With r2SCAN, we obtain for Sc<sub>3</sub>RuRh<sub>2</sub> (P4/mmm) a closest Sc–Ru contact distance of 2.75 Å and a closest Sc–Rh contact distance of 2.76 Å.
Calculations on ScVPd<sub>6</sub> (P4/mmm) with r2SCAN yield a Pd–Pd nearest-neighbor distance of 2.73 Å, a closest V–Pd contact distance of 2.73 Å and a closest Sc–Pd contact distance of 2.77 Å.
Calculations on ZrPtAl (P-62m) with r2SCAN yield a closest Pt–Al contact distance of 2.61 Å and a closest Zr–Pt contact distance of 2.82 Å.
With r2SCAN, we obtain for Ca<sub>2</sub>Rh<sub>4</sub>CuSb<sub>3</sub> (P-4m2) a closest Rh–Sb contact distance of 2.55 Å, a closest Rh–Cu contact distance of 2.57 Å and a closest Ca–Rh contact distance of 3.23 Å.
Calculations on Sr<sub>2</sub>CaAu<sub>4</sub>Ga<sub>3</sub> (P-4m2) with r2SCAN yield a closest Au–Ga contact distance of 2.55 Å, a closest Ca–Au contact distance of 2.88 Å and a closest Sr–Au contact distance of 3.41 Å.
With r2SCAN, we obtain for Ca<sub>2</sub>Pt<sub>2</sub>Ga (C2/c) a closest Pt–Ga contact distance of 2.53 Å and a closest Ca–Pt contact distance of 3.03 Å.
Calculations on Sr₃Sm₂PuN₆ (C2/m) with r2SCAN yield a closest Pu–N contact distance of 2.18 Å, a closest Sm–N contact distance of 2.49 Å and a closest Sr–N contact distance of 2.64 Å.
With r2SCAN+U, we obtain for K2LiUBr6 (Fm-3m) a closest Li–Br contact distance of 2.69 Å, a closest U–Br contact distance of 2.88 Å and a closest K–Br contact distance of 3.94 Å.
Calculations on La<sub>3</sub>Si<sub>4</sub> (Immm) with r2SCAN yield a Si–Si nearest-neighbor distance of 2.37 Å and a closest La–Si contact distance of 3.14 Å.
With r2SCAN, we obtain for CuAsSe (Pbcn) a closest Cu–As contact distance of 2.34 Å and a closest Cu–Se contact distance of 2.39 Å.
With r2SCAN+U, we obtain for Sr4Fe3O10 (I4/mmm) a closest Fe–O contact distance of 1.92 Å and a closest Sr–O contact distance of 2.50 Å.
With r2SCAN+rVV10, we obtain for La<sub>5</sub>SbSe<sub>4</sub> (Immm) a closest La–Se contact distance of 3.04 Å and a closest La–Sb contact distance of 3.09 Å.
With r2SCAN, we obtain for CuPd<sub>3</sub>O<sub>6</sub> (R3) a closest Cu–O contact distance of 1.99 Å and a closest Pd–O contact distance of 2.03 Å.
Calculations on VFe<sub>2</sub>Co (F-43m) with r2SCAN yield a Fe–Fe nearest-neighbor distance of 2.48 Å, a closest V–Co contact distance of 2.48 Å and a closest V–Fe contact distance of 2.48 Å.
Calculations on RbV<sub>2</sub>O<sub>4</sub>(IO<sub>3</sub>)<sub>3</sub> (Ima2) with r2SCAN yield a closest V–O contact distance of 1.61 Å, a closest I–O contact distance of 1.79 Å and a closest Rb–O contact distance of 2.87 Å.
With r2SCAN, we obtain for La<sub>8</sub>Zn<sub>2</sub>Ga (C2/m) a closest La–Zn contact distance of 2.99 Å and a closest La–Ga contact distance of 3.20 Å.
With r2SCAN, we obtain for CrCoB (Fmmm) a B–B nearest-neighbor distance of 2.09 Å, a closest Co–B contact distance of 2.14 Å and a closest Cr–B contact distance of 2.22 Å.
Calculations on La6InGe2S14 (P3) with r2SCAN yield a closest Ge–S contact distance of 2.20 Å, a closest In–S contact distance of 2.65 Å and a closest La–S contact distance of 2.90 Å.
Calculations on NbV<sub>4</sub>In (F-43m) with r2SCAN yield a V–V nearest-neighbor distance of 2.47 Å, a closest Nb–V contact distance of 2.97 Å and a closest V–In contact distance of 2.98 Å.
Calculations on ordered Sn<sub>0.5</sub>Ge<sub>0.5</sub>Se (Pmn2<sub>1</sub>) with r2SCAN+rVV10 yield a closest Ge–Se contact distance of 2.56 Å and a closest Sn–Se contact distance of 2.74 Å.
With r2SCAN, we obtain for Sr<sub>2</sub>MgRhO<sub>6</sub> (I4/m) a closest Rh–O contact distance of 1.91 Å, a closest Mg–O contact distance of 2.03 Å and a closest Sr–O contact distance of 2.61 Å.
With r2SCAN+rVV10, we obtain for C5H3BrN2S (P21/c) a closest H–N contact distance of 1.04 Å, a closest C–H contact distance of 1.08 Å, a closest C–N contact distance of 1.33 Å, a C–C nearest-neighbor distance of 1.37 Å, a closest C–S contact distance of 1.73 Å and a closest C–Br contact distance of 1.87 Å.
With r2SCAN, we obtain for Sr<sub>2</sub>CaSn<sub>5</sub> (Cmcm) a Sn–Sn nearest-neighbor distance of 2.99 Å, a closest Ca–Sn contact distance of 3.23 Å and a closest Sr–Sn contact distance of 3.40 Å.
With r2SCAN, we obtain for Sc<sub>6</sub>PtP<sub>2</sub>S<sub>3</sub> (C2/m) a closest Sc–S contact distance of 2.60 Å, a closest Sc–P contact distance of 2.61 Å and a closest Sc–Pt contact distance of 2.65 Å.